Simulation summary

According to r2SCAN+rVV10//rev-vdW-DF2, the reaction CC(C)O* → CCO* + C* on Mo(321) (remark: not checked against measurements) has a ΔE of reaction with adsorbates at infinite separation of -0.33 eV.